DFT results

NaGaI2 (P4/mmm) by r2SCAN+rVV10 → electron band mass 0.28 m₀
LiAgNiF₄ (#74) by r2SCAN+U → electron band mass 0.63 m₀
KSn(SO4)F (P-1) by r2SCAN → electron band mass 1.20 m₀
Sr₃As₂ (#122) by r2SCAN+rVV10 → electron band mass 0.23 m₀
CHO (#2) by r2SCAN+rVV10 → electron band mass 4.00 m₀
Cs₃ScTa₂O₈ (#164) by r2SCAN → electron band mass 1.40 m₀
BaRhV₂O₈ (#147) by r2SCAN → electron band mass 21.00 m₀
TlCrP2Se7 (C2) by r2SCAN+rVV10 → electron band mass 0.89 m₀